Simulation summary

| Formula | Symmetry | System | Theory | Remark | Result |
|---|---|---|---|---|---|
| AlGa | P-6m2 | on the lattice of MgGa | PBEsol | - | near-Fermi-level density of states (DOS, window half-width ≈ 0.2 eV) 0.440 states/eV per atom; avg. Fermi velocity vF 14.53 10⁵ m/s |
| ZrCdAg2 | I-4m2 | - | r2SCAN-L | - | near-Fermi-level density of states (DOS, window half-width ≈ 0.2 eV) 0.440 states/eV per atom; avg. Fermi velocity vF 4.636 10⁵ m/s |
| AlCr2B | P63/mmc | - | LDA | - | near-Fermi-level density of states (DOS, window half-width ≈ 0.2 eV) 0.866 states/eV per atom |
| Al5Cu | P-62m | - | LDA (VWN) | - | near-Fermi-level density of states (DOS, window half-width ≈ 0.2 eV) 0.407 states/eV per atom |
| AlInMg5 | P4/mmm | - | LDA | doubtful: the k-mesh, or the interpolation on it, may be too coarse | near-Fermi-level density of states (DOS, window half-width ≈ 0.2 eV) 0.354 states/eV per atom |
| VGe2 | Fddd | - | r2SCAN+rVV10 | - | near-Fermi-level density of states (DOS, window half-width ≈ 0.2 eV) 0.630 states/eV per atom |
| ZrNiCuAl | F-43m | - | LDA | - | near-Fermi-level density of states (DOS, window half-width ≈ 0.2 eV) 0.427 states/eV per atom; avg. Fermi velocity vF 3.883 10⁵ m/s |
| RhY2Mg | P4/mmm | - | LDA+SOC | - | near-Fermi-level density of states (DOS, window half-width ≈ 0.2 eV) 0.854 states/eV per atom |
| AgRhMg4 | P4/mmm | under 4.5 GPa pressure | LDA | - | near-Fermi-level density of states (DOS, window half-width ≈ 0.2 eV) 0.280 states/eV per atom |
| C15 Co2La | Fd-3m | - | vdW-DF-C09 | - | near-Fermi-level density of states (DOS, window half-width ≈ 0.2 eV) 1.385 states/eV per atom; spin polarization ratio near the Fermi energy -19.47 %; largest atomic spin magnetic moment 0.106 Bohr magnetons |
| ReTiS2Te2 | P3m1 | - | rVV10 | - | near-Fermi-level density of states (DOS, window half-width ≈ 0.2 eV) 0.898 states/eV per atom; Voigt–Reuss–Hill shear modulus 12.57 GPa; Hill-averaged Young's modulus 34.33 GPa; second-order elastic constant C11 90.48 GPa; second-order elastic constant C12 65.29 GPa; second-order elastic constant C13 14.83 GPa |
| TaAs | Immm | lattice parameters set to TaSi values | optB88-vdW | - | near-Fermi-level density of states (DOS, window half-width ≈ 0.2 eV) 0.613 states/eV per atom; avg. Fermi velocity vF 4.969 10⁵ m/s |
| Al4CuPtIr2 | C222 | - | PBEsol | - | near-Fermi-level density of states (DOS, window half-width ≈ 0.2 eV) 0.312 states/eV per atom; Voigt–Reuss–Hill shear modulus 93.62 GPa; Hill-averaged Young's modulus 243.3 GPa; Hill-averaged Poisson ratio 0.299; polycrystalline P-wave velocity 5.357 km/s; isotropic aggregate VS 2.866 km/s |
| CaScNi2Al4 | Amm2 | on the lattice of YScNi2Al4 | HSE06 | - | near-Fermi-level density of states (DOS, window half-width ≈ 0.2 eV) 0.403 states/eV per atom |
| Ag2NiGd3 | P4/mmm | - | HSE06 | - | near-Fermi-level density of states (DOS, window half-width ≈ 0.2 eV) 0.631 states/eV per atom; spin polarization ratio near the Fermi energy 1.87 %; largest atomic spin magnetic moment 7.404 Bohr magnetons |
| Zn4PdCu2 | I4/mmm | lattice parameters set to Ir2PdZn4 values | optB86b-vdW | - | near-Fermi-level density of states (DOS, window half-width ≈ 0.2 eV) 0.383 states/eV per atom |